Q: What does r2SCAN meta-GGA give for AgGeO(AsO4) (space group C2/c)?
A: The stiffness coefficient c11 is 164 GPa, the stiffness coefficient c12 is 86.8 GPa, the stiffness coefficient c13 is 82.0 GPa, the stiffness coefficient c22 is 265 GPa, the stiffness coefficient c23 is 105 GPa and the stiffness coefficient c33 is 264 GPa.

Task: estimate the r2SCAN meta-GGA result for Zr4PdC2 (space group Cmcm).
Answer: stiffness coefficient c11 309 GPa, stiffness coefficient c12 125 GPa, stiffness coefficient c13 93.7 GPa, stiffness coefficient c22 278 GPa, stiffness coefficient c23 112 GPa and stiffness coefficient c33 272 GPa